{"compound": "V3CAs", "space_group": "Cmcm", "system": "r2SCAN structure, axes a < c < b", "method": "HSE06 + Boltzmann transport with a constant relaxation time", "remark": "the same calculation in r2SCAN missed its lab check on Hall coefficients for a constant mean free path", "ordinary weak-field Hall coefficient at 295 K (negative if electron-like) (field along a) [×10⁻¹⁰ m³/C]": -2.93, "ordinary weak-field Hall coefficient at 295 K (negative if electron-like) (field along b) [×10⁻¹⁰ m³/C]": -0.453, "ordinary weak-field Hall coefficient at 295 K (negative if electron-like) (field along c) [×10⁻¹⁰ m³/C]": -2.33, "ordinary weak-field Hall coefficient at 295 K (negative if electron-like) (averaged over directions) [×10⁻¹⁰ m³/C]": -1.90}
{"compound": "Mg3Au", "space_group": "P63cm", "system": "structure optimized with r2SCAN", "method": "HSE06 + Boltzmann transport with a constant mean free path", "remark": "the same calculation in r2SCAN missed its lab check; a component's sign depends on the scattering that is assumed; may not be converged", "ordinary weak-field Hall coefficient at 295 K (negative if electron-like) (field along a) [×10⁻¹⁰ m³/C]": 2.76, "ordinary weak-field Hall coefficient at 295 K (negative if electron-like) (field along c) [×10⁻¹⁰ m³/C]": -0.602, "ordinary weak-field Hall coefficient at 295 K (negative if electron-like) (averaged over directions) [×10⁻¹⁰ m³/C]": 1.64}
{"compound": "La2PI2", "space_group": "P-3m1", "system": "r2SCAN structure", "method": "LAK + Boltzmann transport with a constant mean free path", "remark": "the same calculation in r2SCAN missed its lab check; without dispersion, so weakly bound layers or chains may lie too far apart; so anisotropic that a polycrystal's value can lie far from the mean; numerically unsure, as it hardly conducts in one direction", "ordinary weak-field Hall coefficient at 295 K (negative if electron-like) (field along a) [×10⁻¹⁰ m³/C]": -5.34, "ordinary weak-field Hall coefficient at 295 K (negative if electron-like) (field along c) [×10⁻¹⁰ m³/C]": -10.2, "ordinary weak-field Hall coefficient at 295 K (negative if electron-like) (averaged over directions) [×10⁻¹⁰ m³/C]": -6.94}
{"compound": "hexagonal Laves phase CaMg2", "system": "structure optimized with r2SCAN", "method": "LAK + Boltzmann transport with a constant relaxation time", "remark": "the same calculation in r2SCAN missed its lab check on Hall coefficients for a constant mean free path", "ordinary weak-field Hall coefficient at 295 K (negative if electron-like) (field along a) [×10⁻¹⁰ m³/C]": 3.81, "ordinary weak-field Hall coefficient at 295 K (negative if electron-like) (field along c) [×10⁻¹⁰ m³/C]": 1.89, "ordinary weak-field Hall coefficient at 295 K (negative if electron-like) (averaged over directions) [×10⁻¹⁰ m³/C]": 3.17}
{"compound": "Y6Pt13Al4", "space_group": "Im-3m", "system": "structure optimized with r2SCAN", "method": "HSE06 + Boltzmann transport with a constant mean free path", "remark": "the same calculation in r2SCAN missed its lab check", "ordinary weak-field Hall coefficient at 295 K (negative if electron-like) [×10⁻¹⁰ m³/C]": 2.65}
{"compound": "PdTl2", "space_group": "I4/mcm", "system": "structure optimized with r2SCAN", "method": "HSE06 + Boltzmann transport with a constant mean free path", "remark": "the same calculation in r2SCAN missed its lab check; the mean Hall coefficient's sign depends on the scattering that is assumed", "ordinary weak-field Hall coefficient at 295 K (negative if electron-like) (field along a) [×10⁻¹⁰ m³/C]": -1.22, "ordinary weak-field Hall coefficient at 295 K (negative if electron-like) (field along c) [×10⁻¹⁰ m³/C]": -1.53, "ordinary weak-field Hall coefficient at 295 K (negative if electron-like) (averaged over directions) [×10⁻¹⁰ m³/C]": -1.32}
{"compound": "Sr3Hg2", "space_group": "P4/mbm", "system": "structure optimized with r2SCAN", "method": "r2SCAN + spin-orbit coupling + Boltzmann transport with a constant relaxation time", "remark": "the same calculation in r2SCAN missed its lab check on Hall coefficients for a constant mean free path; a lower, magnetic state may exist; the mean Hall coefficient's sign depends on the scattering that is assumed", "ordinary weak-field Hall coefficient at 295 K (negative if electron-like) (field along a) [×10⁻¹⁰ m³/C]": 0.972, "ordinary weak-field Hall coefficient at 295 K (negative if electron-like) (field along c) [×10⁻¹⁰ m³/C]": 1.38, "ordinary weak-field Hall coefficient at 295 K (negative if electron-like) (averaged over directions) [×10⁻¹⁰ m³/C]": 1.11}
{"compound": "BaPd", "space_group": "Cmcm", "system": "setting with a shortest and b longest", "method": "PBEsol + Boltzmann transport with electron-phonon scattering", "remark": "the same calculation in r2SCAN missed its lab check on Hall coefficients for a constant mean free path; so anisotropic that a polycrystal's value can lie far from the mean; the functionals disagree on the Hall coefficient's sign", "ordinary weak-field Hall coefficient at 295 K (negative if electron-like) (field along a) [×10⁻¹⁰ m³/C]": 32.5, "ordinary weak-field Hall coefficient at 295 K (negative if electron-like) (field along b) [×10⁻¹⁰ m³/C]": 40.2, "ordinary weak-field Hall coefficient at 295 K (negative if electron-like) (field along c) [×10⁻¹⁰ m³/C]": -23.2, "ordinary weak-field Hall coefficient at 295 K (negative if electron-like) (averaged over directions) [×10⁻¹⁰ m³/C]": 16.5, "phonon-limited Hall mobility at 295 K (from the means over directions) [cm²/(V s)]": 58}